Simulation summary

* tetragonal intermetallic Sr2AgGa in P4/mmm, (110) surface, 13.5 Å film: DFT-PBEsol surface energy σ 0.58 J/m2
* Au in R-3m, (0001) surface, 14.3 Å film: DFT-HSE06 (remark: doubtful: it includes the strain energy of another functional's geometry) surface energy σ 0.79 J/m2 [experiment: Au (fcc, Fm-3m): mean surface energy = 1.4 J/m²]
* orthorhombic intermetallic La2NiSn4 in Amm2, (010) surface, 4.5 Å film: MACE-MPA-0 (machine-learned potential) surface energy σ 0.89 J/m2
* tetragonal intermetallic HfZrNb2Sn2 in I4mm, (100) surface, 4.0 Å film: DFT-r2SCAN surface energy σ 1.97 J/m2
* rhombohedral Ge2HgS2 in R-3m, (11-20) surface, 3.6 Å film: optB88-vdW (remark: doubtful: it includes the strain energy of another functional's geometry) surface energy σ 0.56 J/m2
* tetragonal GeSiTa4 in P4/mcc, (101) surface, 7.9 Å film: DFT-r2SCAN surface energy σ 2.50 J/m2
* tetragonal gold silver germanide Au5Ag4Ge in P4/mmm, (110) surface, 8.2 Å film: SevenNet-l3i5 (machine-learned potential) surface energy σ 0.75 J/m2
* BaCaPt in P4/nmm, (100) surface, 11.8 Å film: DFT-HSE06 (remark: doubtful: it includes the strain energy of another functional's geometry) surface energy σ 0.40 J/m2
* pyrite-type lead dioxide, (001) surface, 8.1 Å film: PBEsol+D3(BJ) (remark: doubtful: it includes the strain energy of another functional's geometry) surface energy σ 1.49 J/m2
* purple plague (AuAl2), (311) surface, 12.7 Å film: DFT-HSE06 (remark: doubtful: it includes the strain energy of another functional's geometry) surface energy σ 1.63 J/m2
* tetragonal intermetallic Sc4FeRh3 in I4/mmm, (100) surface, 8.9 Å film: PET-OMat-S (machine-learned potential) surface energy σ 1.58 J/m2
* monoclinic rubidium beryllium iodide RbBeI3 in C2/m, (001) surface, 18.0 Å film: DFT-r2SCAN surface energy σ 0.05 J/m2
* tetragonal lanthanum platinum arsenide LaPtAs in I4_1md, (110) surface, 8.9 Å film: DFT-PBEsol surface energy σ 1.06 J/m2
* TaNiAl2 in P4/mmm, (110) surface, 6.0 Å film: r2SCAN+rVV10 surface energy σ 2.33 J/m2
* Mg2RhSi in P63/mmc, (10-10) surface, 10.8 Å film: r2SCAN+rVV10 surface energy σ 1.88 J/m2
* hexagonal intermetallic BaPdIn in P-62m, (10-10) surface, 6.7 Å film: r2SCAN+D3(BJ) (remark: doubtful: it includes the strain energy of another functional's geometry) surface energy σ 0.77 J/m2
* Sr2In2Al in C2/m, (100) surface, 10.4 Å film: MACE-MPA-0 (machine-learned potential) surface energy σ 0.68 J/m2
* trigonal rubidium potassium sodium arsenide RbK3Na2As2 in P3m1, (11-20) surface, 8.0 Å film: DFT-PBEsol surface energy σ 0.33 J/m2
* orthorhombic intermetallic ScTiIr in Pnma, (010) surface, 8.6 Å film: r2SCAN+SOC (remark: doubtful: it includes the strain energy of another functional's geometry) surface energy σ 1.95 J/m2
* orthorhombic intermetallic Ca2Ni in Pnma, (010) surface, 9.9 Å film: MACE-MPA-0 (machine-learned potential) surface energy σ 0.64 J/m2
* Sc6AsS5 in C2/m, (010) surface, 16.5 Å film: r2SCAN+rVV10 (remark: doubtful: it includes the strain energy of another functional's geometry) surface energy σ 1.30 J/m2
* hexagonal Ag3As2Ca3Sb in P-62m, (10-10) surface, 6.2 Å film: DFT-r2SCAN surface energy σ 0.99 J/m2
* K2MgGeS4 in I-42m, (100) surface, 7.6 Å film: DFT-PBEsol surface energy σ 0.25 J/m2
* rhombohedral intermetallic Sr5Mg in R32, (10-10) surface, 6.0 Å film: vdW-DF-C09 (remark: doubtful: it includes the strain energy of another functional's geometry) surface energy σ 0.62 J/m2
* SrCo4Ge6 in I-42m, (001) surface, 8.5 Å film: DFT-HSE06 (remark: doubtful: it includes the strain energy of another functional's geometry) surface energy σ 1.29 J/m2
* tetragonal intermetallic Ir4Rh5Ni in P4/mmm, (110) surface, 3.8 Å film: DFT-HSE06 (remark: doubtful: it includes the strain energy of another functional's geometry) surface energy σ 2.68 J/m2
* Ta2Nb7 in C2/m, (010) surface, 4.6 Å film: DFT-r2SCAN surface energy σ 2.31 J/m2
* trigonal intermetallic ScPd2In2 in P-3m1, (0001) surface, 10.9 Å film: BEEF-vdW (remark: doubtful: it includes the strain energy of another functional's geometry) surface energy σ 0.87 J/m2
* monoclinic intermetallic V7W2Mo2 in C2/m, (001) surface, 11.4 Å film: optPBE-vdW (remark: doubtful: it includes the strain energy of another functional's geometry) surface energy σ 2.92 J/m2
* tetragonal intermetallic NbV4W5 in P4/mmm, (110) surface, 4.4 Å film: vdW-DF2 (remark: doubtful: it includes the strain energy of another functional's geometry) surface energy σ 2.41 J/m2
* orthorhombic Al4As4GaP in Imm2, (100) surface, 8.0 Å film: DFT-r2SCAN surface energy σ 0.85 J/m2
* InBN2 in I-42d, (110) surface, 7.9 Å film: DFT-r2SCAN surface energy σ 1.24 J/m2